DFT results

crystal	space group	system	functional	result
CsRb3Pd2Se4	Cm	-	GGA-PBEsol	computed electronic band gap 0.8 eV
CuNaBrI	P3m1, trigonal	-	r²SCAN	V/N 31 A^3/atom
AuMgBa2	R3m, rhombohedral	(11-20) surface, slab thickness = 19.0 Å	r²SCAN+SOC	vacuum work function 2.7 eV
Al3In2P4Sb	Cm, monoclinic	(010) surface, slab thickness = 6.1 Å	GGA-PBEsol	electron affinity 5.0 eV